First-principles data

| crystal | system | theory | remark | result |
|---|---|---|---|---|
| polar orthorhombic (Pca21) ZrO2 with 12.5% Ce on the cation sites, the dopants clustered on neighbouring sites | σ = 0, Zr28Ce4O64 supercell | r2SCAN+rVV10 | - | volumetric mass density 6.160 g cm⁻³; effective phonon frequency of the polar modes 286 cm⁻¹ |
| interstitial N2 in an amorphous In–Ga–Zn oxide with atomic ratio In:Ga:Zn = 4:1:1 | adjacent to a void, where the charge 0 state is an N2 molecule with one N bound to Zn (2.42 Å) and one bound to no metal, Fermi energy at the conduction band edge, relative to gaseous N2 | HISS | a learned potential made the glass; not checked against measurements; without dispersion; one site in one model | formation energy of the defect in the 0 charge state 1.08 eV |
| β-Si3N4(0001) surface with OH and NH densities of 6.0 and 6.0 nm⁻², respectively | reaction O-H* + HfCp(OMe)3 → O-Hf(C5H5)(OMe)2* + MeOH (HfCp(OMe)3 = (cyclopentadienyl)trimethoxohafnium), lateral cell area: 1.50 nm² | rev-vdW-DF2//r2SCAN+rVV10 | not checked against measurements; the slab has a lower form | ΔE, separated reactants → adsorbed products -1.38 eV; overall reaction energy, separated reactants to separated products -0.81 eV; energy of desorption of the volatile product 0.57 eV |
| TiP-type zirconium monophosphide | geometry optimized at the r²SCAN level | HSE06 + Boltzmann transport with a constant mean free path | the same calculation in r2SCAN missed its lab check | low-field ordinary Hall constant at 295 K for a field applied along the a direction (positive if hole-like) -13.4 ×10⁻¹⁰ m³/C; low-field ordinary Hall coefficient RH at 295 K for B ∥ c -6.02 ×10⁻¹⁰ m³/C; ordinary RH at 295 K (low-field limit, directional average, negative if electron-like) -10.9 ×10⁻¹⁰ m³/C |
| an isolated pair of neutral Be and Ar atoms | lowest electronic state found, classical scattering by the repulsive part of the potential, Ar striking Be at rest, by laboratory energy | scalar-relativistic r2SCAN | not checked against measurements | cross-section for nuclear stopping at an energy of 543 eV 322 eV Å²; cross-section for nuclear stopping at an energy of 1630 eV 437 eV Å²; cross-section for nuclear stopping at an energy of 5433 eV 554 eV Å²; cross-section for nuclear stopping at an energy of 16298 eV 574 eV Å² |
| wurtzite AlN alloyed with Ca and Hf at 4.17% and 4.17% of the cation sites, respectively | fully relaxed, single Al44Ca2Hf2N48 SQS | GGA-PBEsol | - | static dielectric constant perpendicular to c at fixed strain 8.71; static dielectric constant along c at fixed strain 10.81 |
| clean Si(001)-2×1, strained by −1.5% in its plane | reaction AsH3(g) → AsH2* + H* (dissociative adsorption) at the two atoms of one dimer (bare Si and bare Si), 2.29 nm² cell | transition-state theory on HSE06-D3(BJ)//r2SCAN+rVV10 | r2SCAN+rVV10 missed its lab check on barriers | log10 r (r in s⁻¹ per free site), from the gas phase at 1 Torr and 1000 °C 4.5; log10 k_ads→TS (k in s⁻¹) at 400 °C 7.9; log10 k_ads→TS (k in s⁻¹) at 600 °C 9.0; log10 k_ads→TS (k in s⁻¹) at 800 °C 9.7; log10 k_ads→TS (k in s⁻¹) at 1000 °C 10.2 |
| OC(O)CC(O)CFO adsorbed on Cu(111) | - | optB88-vdW//rev-vdW-DF2 | the same calculation in rev-vdW-DF2 missed its lab check; some starts fell apart, so it may be short-lived | formation energy referenced to gas-phase H2O, CH4, HF and H2 7.98 eV |
| clean (110) facet of W | reaction RuCpEt(CO)2 → Ru(C5H5)Et(CO)* + CO* (RuCpEt(CO)2 = dicarbonyl(cyclopentadienyl)(ethyl)ruthenium), lateral cell area: 1.13 nm² | optB88-vdW//r2SCAN+rVV10 | r2SCAN+rVV10 missed its lab check on barriers; a higher saddle may lie on the way; an unconfirmed saddle | Ea from the adsorbed state 0.17 eV; ΔE‡ relative to the separated reactants -3.46 eV |
| HfO2 in the polar orthorhombic Pca2_1 structure with Al replacing 12.5% and Si replacing 6.25% of the cations, charge-balanced by vacancies on 3.12% of the O sites | fully relaxed, single Hf26Al4Si2O62 SQS | DFT-LDA | not checked against measurements; uncertain, as one strain is very soft | B_VRH 201 GPa; Hill average of the shear modulus, μH 77 GPa |
| amorphous InGaZnO4 (cooled at 270 K/ps) | O atom (bonded to 2 In and 1 Zn; 2.88 Å from the defect) at interstitial H (charge -1; as H on metal; nearest metals In at 1.8 Å, Zn at 2.1 Å, In at 2.8 Å, Ga at 3.1 Å and Zn at 3.3 Å) | r²SCAN | such values missed their lab check; a learned potential made the glass; usually not the lowest form at this charge; includes a lasting rearrangement of the glass | electric quadrupole coupling constant C_Q of the O-17 nucleus 4.96 MHz; electric-field-gradient (EFG) asymmetry η 0.23 |
| amorphous InGaZnO_x (In/Ga/Zn molar ratio 5/1/3) | O atom (neighbours Ga at 1.86 Å (which has 4 O), Zn at 1.98 Å (4 O), In at 2.19 Å (6 O), In at 2.21 Å (5 O); 3.99 Å from the defect) at an O vacancy (charge 0; the missing O was bonded to 3 In and 1 Zn; nearest metals In at 1.7 Å, In at 1.9 Å, Zn at 2.2 Å, In at 2.7 Å and In at 3.5 Å) | r2SCAN with half a core hole | such values missed their lab check; a learned potential made the glass | O K-edge XAS onset shift vs. the same atom in the defect-free structure 0.23 eV; centre-of-gravity shift of the O K-edge absorption spectrum with respect to the same atom in the defect-free cell -0.15 eV |